Relaxed structures from a DFT study of P in place of N at the 180° domain wall on (21-30) in wurtzite GaN

They can include metastable forms and reference structures, such as a clean host or a free molecule. Learned potentials proposed many of the starting structures, and made any amorphous part.

The defect with the wall at one place (Ga108N107P), relaxed in r2SCAN+rVV10:
216
Lattice="10.3488 0 0 0 8.4054 0 -0.0001 2.9988 28.1843" pbc="T T T"
N 2.783 0.247 0.389
N 7.956 0.248 0.392
Ga 4.757 0.263 0.397
Ga 9.93 0.264 0.398
N 0.194 2.032 0.74
Ga 2.17 2.015 0.741
N 5.368 2.032 0.74
Ga 7.343 2.016 0.744
N 2.777 5.661 1.437
Ga 4.757 5.664 1.449
N 7.951 5.661 1.441
Ga 9.93 5.665 1.449
Ga 2.148 7.445 1.74
Ga 7.321 7.445 1.744
N 0.21 7.453 1.751
N 5.384 7.453 1.753
N 2.793 2.655 2.448
Ga 4.734 2.652 2.443
Ga 9.908 2.653 2.442
N 7.967 2.655 2.451
N 0.206 4.444 2.795
Ga 2.148 4.449 2.785
N 5.381 4.443 2.796
Ga 7.323 4.45 2.79
N 2.789 8.057 3.475
Ga 4.734 8.059 3.484
N 7.962 8.057 3.481
Ga 9.908 8.06 3.48
Ga 2.149 1.447 3.827
N 5.376 1.45 3.828
Ga 7.323 1.448 3.832
N 0.201 1.45 3.825
Ga 4.735 5.05 4.525
N 2.789 5.05 4.519
N 7.963 5.051 4.527
Ga 9.909 5.051 4.524
N 0.202 6.852 4.849
Ga 2.151 6.852 4.852
N 5.377 6.851 4.859
Ga 7.325 6.853 4.862
Ga 4.738 2.049 5.558
N 2.79 2.05 5.554
N 7.963 2.051 5.561
Ga 9.911 2.051 5.553
N 0.203 3.847 5.9
Ga 2.151 3.849 5.898
N 5.377 3.848 5.904
Ga 7.325 3.85 5.91
N 2.791 7.455 6.58
Ga 4.739 7.452 6.589
N 7.962 7.456 6.595
Ga 9.91 7.458 6.574
N 0.203 0.849 6.933
Ga 2.151 0.846 6.934
N 5.376 0.846 6.941
Ga 7.324 0.85 6.945
N 2.791 4.448 7.63
Ga 4.741 4.447 7.636
Ga 9.913 4.448 7.632
N 7.965 4.45 7.644
N 0.202 6.252 7.938
N 5.38 6.249 7.967
Ga 2.148 6.25 7.953
Ga 7.324 6.251 7.975
N 2.788 1.444 8.665
Ga 4.737 1.45 8.669
N 7.965 1.448 8.677
Ga 9.912 1.456 8.66
Ga 2.139 3.24 9
N 5.387 3.244 9.015
Ga 7.335 3.248 9.032
N 0.194 3.252 9.022
N 2.806 6.864 9.671
Ga 4.741 6.855 9.696
N 7.964 6.853 9.714
Ga 9.908 6.853 9.659
N 0.201 8.638 10.028
Ga 2.144 8.642 10.047
N 5.384 8.646 10.05
Ga 7.321 8.65 10.062
N 2.81 3.836 10.723
Ga 4.74 3.849 10.744
N 7.975 3.856 10.782
Ga 9.923 3.874 10.777
Ga 2.225 5.629 11.014
N 0.247 5.663 10.975
N 5.336 5.641 11.059
Ga 7.319 5.646 11.076
Ga 9.908 9.297 11.72
N 2.789 9.241 11.752
Ga 4.76 9.274 11.76
N 7.938 9.274 11.774
N 0.249 2.61 12.06
Ga 2.218 2.615 12.077
N 5.337 2.648 12.114
Ga 7.314 2.637 12.137
Ga 0.351 6.418 12.736
N 2.312 6.258 12.859
Ga 5.346 6.274 12.902
N 7.301 6.284 12.907
N 10 8.103 13.235
Ga 2.862 8.036 13.274
Ga 8.015 8.013 13.265
N 4.819 8.063 13.28
Ga 0.344 3.01 13.944
N 2.312 3.186 13.943
Ga 5.34 3.223 13.975
N 7.301 3.206 13.991
Ga 2.815 5.028 14.278
N 4.77 5.046 14.296
Ga 7.752 5.039 14.296
P 9.952 5.041 14.27
Ga 0.267 8.578 15.008
N 2.209 8.622 14.993
Ga 5.47 8.641 14.991
N 7.411 8.634 14.994
Ga 8.032 2.038 15.33
Ga 2.871 2.007 15.353
N 4.8 2.013 15.367
N 9.98 1.954 15.37
N 2.282 5.645 16.072
Ga 5.38 5.649 16.063
N 7.311 5.654 16.082
Ga 0.354 5.692 16.247
Ga 8.026 7.431 16.396
Ga 2.877 7.456 16.399
N 4.81 7.465 16.391
N 9.979 7.463 16.458
Ga 0.269 2.635 17.087
N 2.216 2.631 17.076
Ga 5.461 2.634 17.084
N 7.409 2.638 17.076
Ga 2.873 4.42 17.449
N 4.807 4.423 17.445
Ga 8.026 4.447 17.426
N 9.981 4.425 17.505
Ga 5.454 8.049 18.126
N 2.224 8.05 18.13
N 7.4 8.05 18.128
Ga 0.274 8.076 18.166
Ga 2.865 9.849 18.474
N 4.813 9.848 18.473
Ga 8.038 9.851 18.471
N 9.984 9.865 18.494
Ga 0.274 5.038 19.218
N 2.223 5.041 19.173
Ga 5.455 5.042 19.167
N 7.4 5.044 19.168
Ga 2.864 6.844 19.511
N 4.812 6.843 19.507
Ga 8.038 6.846 19.512
N 9.988 6.847 19.529
Ga 5.452 10.449 20.204
Ga 0.277 10.457 20.221
N 2.227 10.451 20.206
N 7.399 10.45 20.204
Ga 2.868 3.844 20.556
N 4.814 3.843 20.552
Ga 8.036 3.844 20.554
N 9.983 3.841 20.586
N 2.227 7.448 21.242
Ga 5.452 7.447 21.239
N 7.4 7.449 21.243
Ga 0.278 7.45 21.256
Ga 2.866 9.248 21.588
N 4.814 9.247 21.587
Ga 8.039 9.248 21.588
N 9.988 9.249 21.597
Ga 0.279 4.447 22.303
N 2.227 4.447 22.285
Ga 5.452 4.446 22.282
N 7.399 4.448 22.283
Ga 2.867 6.247 22.626
N 4.814 6.246 22.624
Ga 8.039 6.247 22.626
N 9.988 6.247 22.635
Ga 5.452 9.849 23.32
Ga 0.277 9.85 23.328
N 2.227 9.85 23.32
N 7.401 9.85 23.32
Ga 2.869 3.244 23.661
N 4.815 3.244 23.663
Ga 8.042 3.245 23.661
N 9.988 3.243 23.675
N 2.227 6.847 24.356
Ga 5.454 6.849 24.353
N 7.401 6.847 24.356
Ga 0.28 6.851 24.36
Ga 2.87 8.644 24.696
N 4.815 8.646 24.702
Ga 8.043 8.644 24.697
N 9.989 8.647 24.707
Ga 0.28 3.847 25.404
Ga 5.455 3.846 25.396
N 2.223 3.853 25.389
N 7.396 3.853 25.39
Ga 2.87 5.644 25.741
N 4.811 5.641 25.733
Ga 8.044 5.644 25.742
N 9.985 5.642 25.738
N 2.219 9.249 26.428
N 7.393 9.249 26.429
Ga 0.281 9.257 26.443
Ga 5.456 9.256 26.439
Ga 2.848 11.037 26.734
N 4.826 11.041 26.744
Ga 8.021 11.038 26.736
N 10 11.04 26.749
Ga 0.259 6.282 27.443
N 2.235 6.265 27.443
Ga 5.434 6.281 27.441
N 7.409 6.265 27.445
Ga 2.847 8.034 27.785
N 4.822 8.049 27.792
Ga 8.02 8.034 27.788
N 9.995 8.05 27.794

The defect with the wall at one place (Ga108N107P), relaxed in r2SCAN+rVV10:
216
Lattice="10.3488 0 0 0 8.4054 0 -0.0001 2.9988 28.1843" pbc="T T T"
N 2.778 0.246 0.391
N 7.95 0.247 0.389
Ga 4.752 0.264 0.399
Ga 9.925 0.264 0.398
N 0.189 2.033 0.74
Ga 2.164 2.014 0.743
N 5.362 2.034 0.741
Ga 7.338 2.015 0.742
N 2.77 5.66 1.438
N 7.943 5.66 1.437
Ga 9.923 5.665 1.448
Ga 4.749 5.665 1.45
Ga 2.14 7.445 1.742
Ga 7.313 7.445 1.741
N 0.203 7.453 1.751
N 5.376 7.454 1.757
Ga 4.724 2.653 2.444
N 7.957 2.656 2.449
Ga 9.898 2.654 2.441
N 2.784 2.655 2.45
N 0.197 4.444 2.793
Ga 2.139 4.45 2.786
N 5.371 4.444 2.797
Ga 7.313 4.45 2.786
N 2.777 8.056 3.479
Ga 4.722 8.059 3.487
N 7.95 8.057 3.477
Ga 9.896 8.06 3.478
Ga 2.137 1.446 3.829
Ga 7.31 1.448 3.829
N 0.189 1.45 3.824
N 5.363 1.451 3.831
N 2.775 5.051 4.52
Ga 4.721 5.051 4.526
N 7.949 5.052 4.521
Ga 9.896 5.052 4.52
N 0.189 6.853 4.847
Ga 2.138 6.853 4.859
N 5.361 6.852 4.864
Ga 7.31 6.854 4.856
N 2.774 2.05 5.558
Ga 4.722 2.049 5.561
N 7.948 2.052 5.557
Ga 9.896 2.051 5.55
N 0.186 3.848 5.895
Ga 2.134 3.849 5.899
N 5.361 3.849 5.905
Ga 7.308 3.851 5.901
N 2.773 7.454 6.592
Ga 4.719 7.454 6.595
N 7.945 7.458 6.586
Ga 9.894 7.46 6.569
Ga 2.134 0.848 6.94
N 5.358 0.848 6.946
N 0.185 0.851 6.931
Ga 7.306 0.851 6.939
N 2.772 4.448 7.629
Ga 4.719 4.448 7.636
Ga 9.892 4.449 7.623
N 7.944 4.454 7.632
N 0.188 6.25 7.93
Ga 2.134 6.248 7.97
N 5.353 6.25 7.979
Ga 7.299 6.254 7.963
N 2.769 1.448 8.675
Ga 4.72 1.449 8.681
N 7.945 1.454 8.67
Ga 9.895 1.458 8.66
N 0.178 3.257 9.012
Ga 2.124 3.25 9.008
N 5.361 3.25 9.021
Ga 7.309 3.253 9.017
Ga 9.884 6.863 9.632
N 2.767 6.842 9.705
Ga 4.71 6.853 9.71
N 7.937 6.858 9.688
N 0.178 8.644 10.025
Ga 2.126 8.636 10.044
Ga 7.3 8.655 10.046
N 5.357 8.647 10.063
N 2.777 3.861 10.732
Ga 4.716 3.852 10.753
N 7.949 3.863 10.755
Ga 9.897 3.865 10.758
N 0.181 5.678 11.002
Ga 2.123 5.649 11.104
N 5.341 5.648 11.1
Ga 7.275 5.657 11.068
Ga 9.889 9.282 11.748
N 2.789 9.212 11.778
Ga 4.72 9.244 11.807
N 7.948 9.271 11.78
N 0.235 2.612 12.043
Ga 2.217 2.611 12.064
N 5.324 2.637 12.113
Ga 7.305 2.65 12.107
Ga 9.844 6.435 12.62
N 2.76 6.239 12.825
Ga 4.731 6.272 12.831
N 7.875 6.302 12.764
N 0.177 8.13 13.139
Ga 7.307 8.069 13.149
Ga 2.153 8.018 13.159
N 5.338 8.054 13.187
Ga 0.357 2.983 13.927
N 2.33 3.148 13.932
Ga 5.372 3.236 13.969
N 7.34 3.227 13.96
Ga 2.794 4.984 14.33
N 4.798 5.025 14.327
Ga 7.867 5.038 14.283
P 10.128 5.046 14.303
Ga 0.254 8.579 15.046
N 2.233 8.606 15.017
Ga 5.45 8.648 15.038
N 7.429 8.646 15.007
Ga 2.893 1.982 15.341
Ga 8.045 2.04 15.309
N 4.821 2.022 15.364
N 9.99 1.958 15.367
Ga 5.422 5.64 16.048
N 7.355 5.657 16.047
N 2.315 5.638 16.111
Ga 0.392 5.706 16.3
Ga 2.902 7.448 16.398
N 4.832 7.449 16.402
Ga 8.042 7.438 16.38
N 9.989 7.462 16.477
Ga 0.295 2.638 17.085
N 2.243 2.627 17.071
Ga 5.487 2.635 17.085
N 7.433 2.643 17.064
N 4.845 4.423 17.448
Ga 8.05 4.45 17.416
Ga 2.911 4.408 17.466
N 10.002 4.422 17.519
N 2.245 8.046 18.134
Ga 5.477 8.046 18.134
N 7.42 8.05 18.123
Ga 0.298 8.082 18.18
Ga 2.885 9.845 18.472
N 4.834 9.846 18.471
Ga 8.058 9.853 18.462
N 10.005 9.87 18.493
Ga 0.296 5.035 19.231
N 2.245 5.037 19.182
Ga 5.478 5.041 19.17
N 7.423 5.046 19.16
Ga 2.884 6.841 19.515
N 4.832 6.841 19.511
Ga 8.058 6.848 19.508
N 10.008 6.846 19.533
N 2.245 10.449 20.206
Ga 5.47 10.447 20.204
Ga 0.295 10.458 20.222
N 7.417 10.45 20.198
Ga 8.053 3.845 20.549
Ga 2.887 3.84 20.563
N 4.833 3.842 20.553
N 9.999 3.839 20.593
N 2.242 7.446 21.246
Ga 5.468 7.446 21.242
N 7.416 7.448 21.24
Ga 0.294 7.449 21.261
Ga 2.881 9.246 21.589
N 4.828 9.246 21.587
Ga 8.053 9.249 21.584
N 10.002 9.248 21.597
Ga 0.292 4.446 22.308
N 2.24 4.446 22.289
Ga 5.466 4.444 22.284
N 7.412 4.447 22.28
Ga 2.879 6.246 22.63
N 4.826 6.245 22.625
Ga 8.051 6.247 22.625
N 9.999 6.246 22.637
Ga 0.287 9.85 23.328
N 2.237 9.849 23.32
Ga 5.462 9.848 23.32
N 7.411 9.85 23.317
Ga 2.879 3.243 23.664
N 4.824 3.244 23.664
Ga 8.051 3.245 23.659
N 9.997 3.242 23.677
N 2.235 6.846 24.358
Ga 5.462 6.849 24.354
N 7.409 6.846 24.355
Ga 0.287 6.851 24.363
Ga 2.876 8.643 24.697
N 4.822 8.646 24.702
Ga 8.05 8.644 24.695
N 9.996 8.646 24.707
Ga 0.285 3.846 25.407
Ga 5.459 3.846 25.398
N 2.227 3.852 25.391
N 7.401 3.853 25.387
Ga 2.874 5.643 25.743
N 4.814 5.642 25.734
Ga 8.047 5.644 25.741
N 9.988 5.641 25.738
N 2.221 9.248 26.428
N 7.395 9.248 26.426
Ga 0.283 9.258 26.443
Ga 5.457 9.257 26.44
Ga 2.849 11.036 26.736
N 4.828 11.041 26.747
Ga 8.022 11.037 26.734
N 10.001 11.04 26.75
Ga 0.259 6.283 27.444
N 2.235 6.264 27.445
Ga 5.433 6.283 27.442
N 7.408 6.264 27.443
Ga 2.845 8.033 27.786
Ga 8.019 8.033 27.785
N 9.993 8.05 27.794
N 4.82 8.051 27.794

The defect with the wall at one place (Ga108N107P), relaxed in r2SCAN+rVV10:
216
Lattice="10.3488 0 0 0 8.4054 0 -0.0001 2.9988 28.1843" pbc="T T T"
N 2.783 0.246 0.393
N 7.955 0.247 0.391
Ga 4.757 0.264 0.4
Ga 9.93 0.264 0.4
N 0.194 2.033 0.742
Ga 2.169 2.014 0.745
N 5.367 2.034 0.742
Ga 7.342 2.015 0.743
N 2.775 5.66 1.441
N 7.948 5.66 1.439
Ga 4.753 5.665 1.452
Ga 9.928 5.665 1.45
Ga 2.145 7.445 1.745
Ga 7.317 7.445 1.742
N 0.207 7.453 1.754
N 5.38 7.454 1.758
Ga 4.728 2.653 2.444
N 7.961 2.655 2.45
Ga 9.902 2.654 2.441
N 2.787 2.655 2.452
N 0.2 4.444 2.796
N 5.374 4.444 2.799
Ga 7.316 4.45 2.787
Ga 2.143 4.45 2.789
N 2.78 8.056 3.482
Ga 4.725 8.059 3.488
N 7.954 8.056 3.478
Ga 9.9 8.06 3.48
N 0.193 1.45 3.824
Ga 2.14 1.447 3.831
Ga 7.313 1.447 3.828
N 5.366 1.451 3.831
N 2.777 5.051 4.526
Ga 4.723 5.051 4.528
N 7.952 5.051 4.522
Ga 9.899 5.051 4.522
N 0.191 6.852 4.851
Ga 2.14 6.853 4.863
N 5.364 6.851 4.864
Ga 7.312 6.852 4.856
Ga 9.898 2.051 5.55
Ga 4.723 2.05 5.56
N 2.776 2.051 5.561
N 7.95 2.051 5.556
N 0.188 3.847 5.898
N 5.361 3.849 5.907
Ga 7.309 3.849 5.901
Ga 2.136 3.851 5.907
N 2.773 7.455 6.597
Ga 4.72 7.454 6.594
N 7.947 7.455 6.587
Ga 9.895 7.458 6.573
N 0.186 0.85 6.93
Ga 2.134 0.85 6.943
N 5.359 0.848 6.944
Ga 7.306 0.848 6.936
N 2.771 4.45 7.641
Ga 4.718 4.449 7.637
N 7.944 4.449 7.633
Ga 9.893 4.448 7.623
N 0.188 6.248 7.935
Ga 7.3 6.25 7.962
Ga 2.135 6.252 7.979
N 5.354 6.25 7.977
Ga 4.717 1.448 8.675
N 7.942 1.449 8.667
N 2.769 1.454 8.675
Ga 9.891 1.457 8.655
N 5.354 3.249 9.022
Ga 7.304 3.247 9.017
N 0.178 3.254 9.013
Ga 2.126 3.253 9.027
Ga 9.89 6.858 9.641
N 7.941 6.849 9.688
N 2.765 6.853 9.715
Ga 4.71 6.852 9.709
N 0.184 8.644 10.016
Ga 7.296 8.644 10.04
Ga 2.131 8.655 10.054
N 5.351 8.65 10.059
Ga 9.89 3.868 10.745
N 7.943 3.845 10.752
N 2.754 3.852 10.763
Ga 4.701 3.85 10.75
N 0.182 5.679 11.024
N 5.342 5.645 11.086
Ga 7.275 5.641 11.056
Ga 2.134 5.657 11.114
Ga 9.895 9.255 11.732
N 7.951 9.246 11.768
N 2.769 9.26 11.79
Ga 4.706 9.251 11.796
N 0.195 2.615 12.079
N 5.351 2.639 12.118
Ga 7.279 2.624 12.116
Ga 2.141 2.653 12.167
Ga 9.801 6.418 12.651
N 2.833 6.26 12.838
Ga 4.766 6.262 12.844
N 7.879 6.27 12.777
N 0.182 8.114 13.132
Ga 7.304 8.057 13.139
Ga 2.168 8.037 13.152
N 5.339 8.066 13.167
Ga 9.827 3.007 13.804
N 2.84 3.243 13.863
N 7.853 3.163 13.861
Ga 4.808 3.258 13.863
N 5.389 5.048 14.212
Ga 7.393 5.012 14.195
Ga 2.318 5.041 14.255
P 0.057 5.054 14.254
Ga 0.263 8.602 15.033
N 2.239 8.631 15.009
Ga 5.439 8.648 15.021
N 7.412 8.594 15.007
N 9.954 1.938 15.397
Ga 2.867 2.004 15.357
N 4.849 2.02 15.371
Ga 7.975 1.963 15.393
Ga 5.459 5.646 16.066
N 7.433 5.626 16.055
N 2.329 5.664 16.129
Ga 0.361 5.714 16.333
N 4.839 7.444 16.392
Ga 8.066 7.41 16.377
Ga 2.908 7.462 16.396
N 10.006 7.478 16.474
Ga 0.293 2.639 17.069
N 2.24 2.643 17.073
Ga 5.476 2.638 17.084
N 7.415 2.638 17.098
N 4.85 4.431 17.438
Ga 8.069 4.436 17.425
Ga 2.915 4.427 17.459
N 10.012 4.413 17.536
Ga 5.483 8.049 18.128
N 7.428 8.041 18.118
N 2.253 8.058 18.135
Ga 0.306 8.091 18.182
N 4.834 9.847 18.473
Ga 8.064 9.84 18.479
Ga 2.886 9.854 18.475
N 10.009 9.875 18.496
Ga 0.307 5.034 19.242
N 2.255 5.041 19.185
Ga 5.485 5.043 19.17
N 7.429 5.041 19.164
Ga 2.89 6.847 19.513
N 4.839 6.843 19.507
Ga 8.064 6.843 19.509
N 10.015 6.847 19.532
Ga 5.473 10.447 20.204
N 7.421 10.447 20.206
Ga 0.299 10.46 20.224
N 2.249 10.455 20.209
Ga 2.893 3.845 20.566
N 4.839 3.843 20.551
Ga 8.057 3.843 20.555
N 10.003 3.84 20.6
N 2.248 7.449 21.246
Ga 5.473 7.447 21.241
N 7.421 7.447 21.241
Ga 0.299 7.451 21.261
Ga 2.885 9.249 21.59
N 4.833 9.246 21.588
Ga 8.059 9.246 21.591
N 10.007 9.249 21.599
Ga 0.297 4.447 22.314
N 2.245 4.448 22.292
Ga 5.471 4.445 22.284
N 7.417 4.447 22.284
Ga 2.884 6.248 22.63
N 4.831 6.246 22.624
Ga 8.056 6.246 22.627
N 10.004 6.247 22.639
Ga 5.467 9.848 23.322
N 7.416 9.85 23.321
Ga 0.292 9.85 23.331
N 2.242 9.851 23.322
Ga 2.884 3.244 23.666
N 4.829 3.244 23.664
Ga 8.055 3.244 23.662
N 10.001 3.242 23.681
N 2.24 6.847 24.359
Ga 5.466 6.85 24.354
N 7.413 6.846 24.356
Ga 0.292 6.852 24.364
Ga 2.881 8.644 24.699
N 4.827 8.646 24.704
Ga 8.054 8.643 24.698
N 10 8.647 24.71
Ga 0.29 3.846 25.41
Ga 5.464 3.846 25.399
N 2.232 3.853 25.393
N 7.405 3.853 25.39
Ga 2.878 5.644 25.744
N 4.819 5.642 25.734
Ga 8.052 5.644 25.743
N 9.993 5.642 25.74
N 2.226 9.248 26.43
N 7.399 9.248 26.429
Ga 0.288 9.258 26.446
Ga 5.462 9.257 26.442
Ga 2.853 11.036 26.738
N 4.832 11.042 26.748
Ga 8.026 11.037 26.736
N 10.005 11.04 26.753
Ga 0.263 6.283 27.446
N 2.239 6.264 27.447
Ga 5.437 6.283 27.442
N 7.412 6.264 27.444
Ga 2.85 8.033 27.788
Ga 8.023 8.033 27.787
N 9.998 8.05 27.796
N 4.824 8.051 27.795

The defect with the wall at one place (Ga108N107P), relaxed in r2SCAN+rVV10:
216
Lattice="10.3488 0 0 0 8.4054 0 -0.0001 2.9988 28.1843" pbc="T T T"
N 2.783 0.246 0.394
N 7.955 0.247 0.391
Ga 4.757 0.264 0.4
Ga 9.93 0.264 0.4
N 0.193 2.033 0.742
Ga 2.169 2.014 0.746
N 5.366 2.034 0.742
Ga 7.342 2.014 0.743
N 2.774 5.659 1.442
N 7.947 5.66 1.439
Ga 4.753 5.665 1.452
Ga 9.927 5.665 1.451
Ga 2.144 7.444 1.745
Ga 7.317 7.444 1.741
N 0.207 7.453 1.754
N 5.38 7.454 1.757
Ga 4.727 2.653 2.445
Ga 9.902 2.653 2.442
N 2.787 2.654 2.454
N 7.961 2.655 2.45
N 0.2 4.443 2.797
Ga 2.142 4.449 2.791
N 5.374 4.444 2.8
Ga 7.316 4.449 2.787
N 2.779 8.056 3.483
Ga 4.724 8.058 3.488
N 7.953 8.056 3.478
Ga 9.899 8.059 3.48
N 0.192 1.449 3.826
Ga 2.139 1.446 3.833
N 5.366 1.45 3.832
Ga 7.313 1.446 3.829
N 2.776 5.05 4.527
Ga 4.723 5.05 4.529
N 7.951 5.05 4.522
Ga 9.898 5.05 4.524
N 0.191 6.851 4.85
Ga 2.139 6.852 4.863
N 5.363 6.851 4.864
Ga 7.311 6.851 4.856
N 2.775 2.05 5.563
Ga 4.722 2.048 5.561
N 7.949 2.049 5.557
Ga 9.897 2.05 5.552
N 0.187 3.845 5.9
Ga 2.135 3.849 5.909
N 5.36 3.847 5.908
Ga 7.308 3.848 5.902
N 2.772 7.454 6.597
Ga 4.719 7.453 6.594
N 7.946 7.454 6.586
Ga 9.894 7.457 6.572
N 0.185 0.849 6.933
Ga 2.133 0.849 6.946
N 5.358 0.846 6.945
Ga 7.306 0.847 6.938
N 2.769 4.448 7.644
Ga 4.717 4.446 7.639
N 7.943 4.447 7.633
Ga 9.892 4.446 7.627
N 0.187 6.247 7.933
N 5.353 6.249 7.975
Ga 7.299 6.248 7.96
Ga 2.133 6.25 7.978
Ga 4.716 1.447 8.676
N 7.941 1.446 8.67
N 2.768 1.452 8.679
Ga 9.89 1.456 8.658
N 5.353 3.247 9.025
Ga 7.303 3.246 9.016
N 0.176 3.253 9.018
Ga 2.124 3.25 9.031
Ga 9.888 6.857 9.637
N 7.94 6.848 9.685
N 2.763 6.852 9.714
Ga 4.707 6.85 9.705
N 0.182 8.642 10.021
Ga 7.297 8.642 10.047
N 5.35 8.646 10.059
Ga 2.13 8.653 10.062
Ga 4.701 3.845 10.756
N 7.94 3.846 10.752
N 2.753 3.851 10.77
Ga 9.89 3.861 10.755
N 0.182 5.678 11.017
N 5.34 5.644 11.08
Ga 7.272 5.643 11.052
Ga 2.134 5.659 11.115
Ga 9.891 9.261 11.732
N 2.764 9.248 11.8
Ga 4.706 9.249 11.791
N 7.943 9.238 11.775
N 0.186 2.618 12.099
N 5.343 2.639 12.13
Ga 7.276 2.622 12.107
Ga 2.137 2.647 12.164
Ga 9.796 6.411 12.636
N 2.832 6.264 12.835
Ga 4.768 6.253 12.835
N 7.87 6.277 12.77
N 0.194 8.11 13.145
Ga 2.143 8.039 13.195
N 5.36 8.065 13.187
Ga 7.29 8.064 13.188
Ga 9.81 2.983 13.858
N 2.84 3.219 13.898
Ga 4.773 3.232 13.898
N 7.884 3.157 13.86
Ga 2.319 5.045 14.245
N 5.381 5.035 14.2
Ga 7.391 5.015 14.178
P 0.054 5.051 14.238
N 2.774 8.644 14.917
N 7.967 8.616 14.909
Ga 9.95 8.6 14.925
Ga 4.749 8.674 14.906
N 0.201 1.957 15.294
Ga 2.179 2.021 15.259
N 5.364 2.029 15.281
Ga 7.327 1.975 15.268
N 7.426 5.619 16.041
Ga 5.457 5.653 16.049
N 2.322 5.657 16.121
Ga 0.356 5.721 16.313
Ga 2.892 7.436 16.439
N 4.862 7.437 16.402
Ga 8.035 7.386 16.418
N 10.01 7.468 16.496
N 7.443 2.636 17.096
Ga 0.277 2.651 17.123
N 2.256 2.651 17.104
Ga 5.46 2.651 17.12
N 4.849 4.441 17.432
Ga 8.07 4.427 17.411
Ga 2.917 4.423 17.454
N 10.009 4.426 17.532
N 7.421 8.045 18.126
N 2.25 8.063 18.146
Ga 5.482 8.051 18.117
Ga 0.307 8.091 18.176
N 4.833 9.844 18.475
Ga 8.064 9.845 18.465
Ga 2.889 9.858 18.471
N 10.004 9.869 18.506
Ga 0.309 5.043 19.24
N 2.256 5.046 19.183
N 7.43 5.043 19.155
Ga 5.487 5.051 19.167
Ga 2.893 6.847 19.521
N 4.84 6.849 19.506
Ga 8.066 6.842 19.512
N 10.016 6.852 19.535
Ga 5.477 10.449 20.208
N 7.422 10.447 20.201
Ga 0.302 10.462 20.232
N 2.25 10.455 20.211
N 4.84 3.846 20.547
Ga 8.057 3.844 20.548
Ga 2.893 3.846 20.562
N 10.004 3.843 20.596
Ga 5.474 7.449 21.24
N 7.422 7.448 21.241
N 2.248 7.452 21.25
Ga 0.299 7.453 21.263
N 4.834 9.248 21.588
Ga 8.059 9.249 21.588
Ga 2.886 9.251 21.592
N 10.007 9.251 21.602
Ga 0.298 4.448 22.312
N 2.246 4.449 22.29
Ga 5.471 4.447 22.281
N 7.418 4.448 22.279
Ga 2.885 6.249 22.632
N 4.832 6.247 22.624
Ga 8.057 6.247 22.627
N 10.005 6.248 22.64
Ga 5.468 9.85 23.322
Ga 0.293 9.852 23.333
N 2.243 9.852 23.324
N 7.417 9.851 23.32
Ga 2.884 3.246 23.666
N 4.83 3.246 23.663
Ga 8.056 3.246 23.66
N 10.002 3.244 23.68
N 2.24 6.848 24.36
N 7.414 6.847 24.356
Ga 0.292 6.853 24.365
Ga 5.467 6.851 24.354
Ga 2.881 8.645 24.7
N 4.827 8.647 24.704
Ga 8.055 8.644 24.698
N 10.001 8.648 24.711
Ga 0.29 3.847 25.409
Ga 5.464 3.847 25.399
N 2.232 3.854 25.393
N 7.406 3.853 25.388
Ga 2.879 5.644 25.745
N 4.819 5.643 25.734
Ga 8.052 5.644 25.743
N 9.993 5.643 25.741
N 2.226 9.249 26.431
N 7.4 9.249 26.428
Ga 0.288 9.258 26.447
Ga 5.462 9.258 26.442
Ga 2.853 11.037 26.738
N 4.832 11.043 26.747
Ga 8.027 11.037 26.735
N 10.006 11.041 26.752
Ga 0.264 6.283 27.447
N 2.239 6.264 27.448
Ga 5.437 6.284 27.443
N 7.412 6.264 27.445
Ga 2.85 8.033 27.789
Ga 8.024 8.033 27.787
N 4.824 8.051 27.796
N 9.998 8.05 27.797
